When As(N)–Fe(Ga) in wurtzite GaN (P63mc) (charge -1, spin 2, about C1 symmetry, nucleus: Ga with 4 N at 1.94 to 1.95 Å, 4.64 Å from the atom with the most spin) is calculated with PBEsol on HSE06 geometries (remark: the isotropic part lacks core polarization), the ⁶⁹Ga isotropic hyperfine coupling is 26.9 MHz and the dipolar hyperfine coupling T(⁶⁹Ga) (A∥ = A_iso + 2T) is 1.18 MHz.

We ran r2SCAN on HSE06 geometries on Mg(Ga)–Si(Ga) in β-Ga2O3 (charge +1, spin 1/2, on the Ga site with 4 O at a mean 1.84 Å and the Ga site with 6 O at a mean 2.00 Å, about C1 symmetry, nucleus: Ga with 4 O at 1.81 to 1.92 Å, 1.92 Å from the atom with the most spin) (remark: the isotropic part lacks core polarization; in a test radical the isotropic part was over 25% off the all-electron value) and found that its ⁶⁹Ga isotropic hyperfine coupling is -78.6 MHz and its dipolar hyperfine coupling T(⁶⁹Ga) (A∥ = A_iso + 2T) is 1.59 MHz.

When the point defect Pd(Ga) in cubic GaP (charge 0, spin 3/2, about Td symmetry, nucleus: Ga with 4 P at 2.36 Å, 5.45 Å from the atom with the most spin, mean of 6 alike) is calculated with HSE06 (remark: the ground state is unsure; the isotropic part lacks core polarization), the ⁶⁹Ga isotropic hyperfine coupling is 0.40 MHz and the dipolar hyperfine coupling T(⁶⁹Ga) (A∥ = A_iso + 2T) is 0.10 MHz.